Computed values

Compound & Space group & Functional & Remark & Magnetic moment [μB/atom] \\
\hline
CO2-III & Cmce & rev-vdW-DF2 & - & 0.0 \\
Ga1 Pt2 Se2 & P6$_3$/mmc, hexagonal & rev-vdW-DF2 & - & 0.0 \\
cubic CdMn$_7$O$_{12}$ & - & r2SCAN+U & - & 1.4 \\
Cl10 Sn7 Te2 & P1, triclinic & r2SCAN+rVV10 & - & 0.0 \\
Ag4 P12 Zn1 & P2$_1$/c, monoclinic & DFT-r2SCAN & - & 0.0 \\
Cu6 Li1 Mn1 & Fm$\bar{3}$m, cubic & DFT-r2SCAN & - & 0.0 \\
Mo1 S2 & P6$_3$/mmc, hexagonal & DFT (LDA) & - & 0.0 \\
Al1 Ge1 S7 Sm3 & P6$_3$, hexagonal & DFT-HSE06 & 4f moments left out & 0.0 \\
P2 Si2 Ti5 & Cmce, orthorhombic & DFT-PBEsol & - & 0.0 \\
AlSi4C4N & R3m & DFT-HSE06 & - & 0.0 \\
B3 V1 & R$\bar{3}$m, rhombohedral & DFT-r2SCAN & - & 0.0 \\
ordered W$_{0.5}$Mo$_{0.5}$S$_2$ & P$\bar{6}$m2, hexagonal & r2SCAN+rVV10 & - & 0.0 \\
Bi1 Ge3 O8 & Immm, orthorhombic & DFT-r2SCAN & - & 0.0 \\
Co3 Lu2 Ni1 & P4$_3$32, cubic & DFT-r2SCAN & - & 0.6 \\
P1 Si1 & P$\bar{3}$m1, trigonal & DFT-HSE06 & - & 0.0 \\
Ga1 Ge1 Li1 O6 Ti1 & P1, triclinic & DFT-r2SCAN & - & 0.0 \\
Ag2NiO3 & C2/m & r2SCAN+U & - & 0.0 \\
InAlTe2 & I4/mcm & r2SCAN+rVV10 & - & 0.0 \\
B5 Be1 Sc3 & P$\bar{6}$2m, hexagonal & r2SCAN+rVV10 & - & 0.0 \\
Al2 Rh13 & P$\bar{1}$, triclinic & DFT-r2SCAN & - & 0.0 \\
Ba2MgTaO6 & Fm-3m & r2SCAN+rVV10 & - & 0.1 \\
C49 TiSi$_2$ & - & DFT-r2SCAN & - & 0.0 \\
Nb17V6Tc8O16 & P4/mmm & DFT-r2SCAN & - & 0.0 \\
O14 Pb5 Ti5 & P1, triclinic & r2SCAN+U & - & 0.0 \\
In1 K1 Se1 & Pmn2$_1$, orthorhombic & r2SCAN+rVV10 & - & 0.0 \\
HfCu3 & Fm-3m & DFT-r2SCAN & - & 0.0 \\
ordered In$_{0.3}$Ga$_{0.2}$Al$_{0.5}$Sb$_{0.8}$As$_{0.2}$ & P1, triclinic & DFT-r2SCAN & - & 0.0 \\
Au1 Ba2 O4 & I4/mmm, tetragonal & DFT-r2SCAN & - & 0.0 \\
B2 S2 Ti3 & P$\bar{6}$m2, hexagonal & DFT-r2SCAN & - & 0.0 \\
Mg2 O6 Sr1 Te1 & C2/m, monoclinic & DFT-r2SCAN & - & 0.0 \\
ordered Hf$_{0.5}$Ti$_{0.5}$N & R$\bar{3}$m, rhombohedral & DFT-r2SCAN & - & 0.0 \\
Cd2Zn3InGa4As5S5 & Pmm2 & DFT-r2SCAN & - & 0.0 \\